Compound; System; Functional; Remark; Result
gaseous In(vinyl)2; name: divinylindium; binary-encounter-Bethe (BEB) theory on G0W0 levels//ωB97X-D3(BJ); not checked against measurements; "total ionisation cross section σ_ion for 8 eV electrons 0.132 Å²; total ionisation cross section σ_ion for 10 eV electrons 0.556 Å²; total ionisation cross section σ_ion for 12 eV electrons 1.68 Å²; total ionisation cross section σ_ion for 15 eV electrons 3.59 Å²; total ionisation cross section σ_ion for 20 eV electrons 6.86 Å²; total ionisation cross section σ_ion for 30 eV electrons 11.4 Å²"
gaseous Hf(iPr)(NMe2)3; name: tris(dimethylamido)(isopropyl)hafnium; binary-encounter-Bethe (BEB) theory on Hartree-Fock orbitals with an ωB97M-V threshold; not checked against measurements; "total ionisation cross section σ_ion for 8 eV electrons 0.0585 Å²; total ionisation cross section σ_ion for 10 eV electrons 0.774 Å²; total ionisation cross section σ_ion for 12 eV electrons 2.05 Å²; total ionisation cross section σ_ion for 15 eV electrons 5.04 Å²; total ionisation cross section σ_ion for 20 eV electrons 12.5 Å²; total ionisation cross section σ_ion for 30 eV electrons 23.9 Å²"
gaseous Ru(vtms)(CO)3; name: tricarbonyl(vinyltrimethylsilane)ruthenium; binary-encounter-Bethe (BEB) theory on Hartree-Fock orbitals with an ωB97M-V threshold; not checked against measurements; "total ionisation cross section σ_ion for 8 eV electrons 0.0631 Å²; total ionisation cross section σ_ion for 10 eV electrons 0.529 Å²; total ionisation cross section σ_ion for 12 eV electrons 1.32 Å²; total ionisation cross section σ_ion for 15 eV electrons 3.48 Å²; total ionisation cross section σ_ion for 20 eV electrons 8.87 Å²; total ionisation cross section σ_ion for 30 eV electrons 18.1 Å²"
gaseous IrCp(SMe2); name: (cyclopentadienyl)(dimethyl sulfide)iridium; binary-encounter-Bethe (BEB) theory on G0W0 levels//ωB97X-D3(BJ); "not checked against measurements; a ground state's spin is unsure"; "total ionisation cross section σ_ion for 8 eV electrons 1.24 Å²; total ionisation cross section σ_ion for 10 eV electrons 3.41 Å²; total ionisation cross section σ_ion for 12 eV electrons 5.86 Å²; total ionisation cross section σ_ion for 15 eV electrons 9.83 Å²; total ionisation cross section σ_ion for 20 eV electrons 16.8 Å²; total ionisation cross section σ_ion for 30 eV electrons 26.0 Å²"
gaseous YEt2(NH2); name: amidodiethylyttrium; binary-encounter-Bethe (BEB) theory on G0W0 levels//ωB97X-D3(BJ); not checked against measurements; "total ionisation cross section σ_ion for 8 eV electrons 0.0289 Å²; total ionisation cross section σ_ion for 10 eV electrons 1.09 Å²; total ionisation cross section σ_ion for 12 eV electrons 2.31 Å²; total ionisation cross section σ_ion for 15 eV electrons 4.86 Å²; total ionisation cross section σ_ion for 20 eV electrons 9.58 Å²; total ionisation cross section σ_ion for 30 eV electrons 15.8 Å²"
gaseous HfCpH; name: (cyclopentadienyl)hydridohafnium; binary-encounter-Bethe (BEB) theory on G0W0 levels//ωB97X-D3(BJ); "not checked against measurements; a ground state's spin is unsure; spin-contaminated; a structure keeps a stray imaginary mode"; "total ionisation cross section σ_ion for 8 eV electrons 0.819 Å²; total ionisation cross section σ_ion for 10 eV electrons 1.89 Å²; total ionisation cross section σ_ion for 12 eV electrons 3.61 Å²; total ionisation cross section σ_ion for 15 eV electrons 6.05 Å²; total ionisation cross section σ_ion for 20 eV electrons 9.93 Å²; total ionisation cross section σ_ion for 30 eV electrons 14.9 Å²"
gaseous FeH(CO)2; name: dicarbonylhydridoiron; binary-encounter-Bethe (BEB) theory on G0W0 levels//ωB97X-D3(BJ); "not checked against measurements; a ground state's spin is unsure"; "total ionisation cross section σ_ion for 8 eV electrons 0.0219 Å²; total ionisation cross section σ_ion for 10 eV electrons 0.328 Å²; total ionisation cross section σ_ion for 12 eV electrons 0.858 Å²; total ionisation cross section σ_ion for 15 eV electrons 1.65 Å²; total ionisation cross section σ_ion for 20 eV electrons 3.32 Å²; total ionisation cross section σ_ion for 30 eV electrons 6.33 Å²"
gaseous Cr(CO)4(NMe3); name: tetracarbonyl(trimethylamine)chromium; binary-encounter-Bethe (BEB) theory on Hartree-Fock orbitals with an ωB97M-V threshold; "not checked against measurements; its ionization threshold is unsure"; "total ionisation cross section σ_ion for 8 eV electrons 0.133 Å²; total ionisation cross section σ_ion for 10 eV electrons 0.676 Å²; total ionisation cross section σ_ion for 12 eV electrons 1.28 Å²; total ionisation cross section σ_ion for 15 eV electrons 2.24 Å²; total ionisation cross section σ_ion for 20 eV electrons 5.92 Å²; total ionisation cross section σ_ion for 30 eV electrons 13.5 Å²"
gaseous B(NMe2)2; name: bis(dimethylamido)boron; binary-encounter-Bethe (BEB) theory on G0W0 levels//ωB97X-D3(BJ); not checked against measurements; "total ionisation cross section σ_ion for 8 eV electrons 0.196 Å²; total ionisation cross section σ_ion for 10 eV electrons 0.739 Å²; total ionisation cross section σ_ion for 12 eV electrons 1.57 Å²; total ionisation cross section σ_ion for 15 eV electrons 3.20 Å²; total ionisation cross section σ_ion for 20 eV electrons 7.32 Å²; total ionisation cross section σ_ion for 30 eV electrons 13.4 Å²"
gaseous Cu(acac)(NH3); name: (acetylacetonato)(ammine)copper; binary-encounter-Bethe (BEB) theory on Hartree-Fock orbitals with an ωB97M-V threshold; "not checked against measurements; its ionization threshold is unsure"; "total ionisation cross section σ_ion for 8 eV electrons 0.0827 Å²; total ionisation cross section σ_ion for 10 eV electrons 0.620 Å²; total ionisation cross section σ_ion for 12 eV electrons 1.20 Å²"
gaseous Cr(OH); name: hydroxochromium; binary-encounter-Bethe (BEB) theory on G0W0 levels//ωB97X-D3(BJ); not checked against measurements; "total ionisation cross section σ_ion for 8 eV electrons 0.0428 Å²; total ionisation cross section σ_ion for 10 eV electrons 0.394 Å²; total ionisation cross section σ_ion for 12 eV electrons 0.983 Å²; total ionisation cross section σ_ion for 15 eV electrons 1.95 Å²; total ionisation cross section σ_ion for 20 eV electrons 3.36 Å²; total ionisation cross section σ_ion for 30 eV electrons 5.08 Å²"
gaseous HfF(NH3); name: amminefluorohafnium; binary-encounter-Bethe (BEB) theory on G0W0 levels//ωB97X-D3(BJ); not checked against measurements; "total ionisation cross section σ_ion for 8 eV electrons 1.90 Å²; total ionisation cross section σ_ion for 10 eV electrons 3.48 Å²; total ionisation cross section σ_ion for 12 eV electrons 4.67 Å²; total ionisation cross section σ_ion for 15 eV electrons 6.05 Å²; total ionisation cross section σ_ion for 20 eV electrons 7.96 Å²; total ionisation cross section σ_ion for 30 eV electrons 10.2 Å²"
gaseous Sb(OMe)2; name: dimethoxoantimony; binary-encounter-Bethe (BEB) theory on G0W0 levels//ωB97X-D3(BJ); not checked against measurements; "total ionisation cross section σ_ion for 8 eV electrons 0.0317 Å²; total ionisation cross section σ_ion for 10 eV electrons 0.345 Å²; total ionisation cross section σ_ion for 12 eV electrons 1.02 Å²; total ionisation cross section σ_ion for 15 eV electrons 2.45 Å²; total ionisation cross section σ_ion for 20 eV electrons 5.50 Å²; total ionisation cross section σ_ion for 30 eV electrons 9.86 Å²"
gaseous Fe(acac); name: (acetylacetonato)iron; binary-encounter-Bethe (BEB) theory on G0W0 levels//ωB97X-D3(BJ); "not checked against measurements; a ground state's spin is unsure"; "total ionisation cross section σ_ion for 8 eV electrons 0.317 Å²; total ionisation cross section σ_ion for 10 eV electrons 0.954 Å²; total ionisation cross section σ_ion for 12 eV electrons 1.83 Å²; total ionisation cross section σ_ion for 15 eV electrons 3.48 Å²; total ionisation cross section σ_ion for 20 eV electrons 7.27 Å²; total ionisation cross section σ_ion for 30 eV electrons 12.9 Å²"
gaseous LuBr; name: lutetium monobromide; binary-encounter-Bethe (BEB) theory on G0W0 levels//ωB97X-D3(BJ); not checked against measurements; "total ionisation cross section σ_ion for 8 eV electrons 0.369 Å²; total ionisation cross section σ_ion for 10 eV electrons 1.13 Å²; total ionisation cross section σ_ion for 12 eV electrons 2.18 Å²; total ionisation cross section σ_ion for 15 eV electrons 4.03 Å²; total ionisation cross section σ_ion for 20 eV electrons 6.22 Å²; total ionisation cross section σ_ion for 30 eV electrons 8.58 Å²"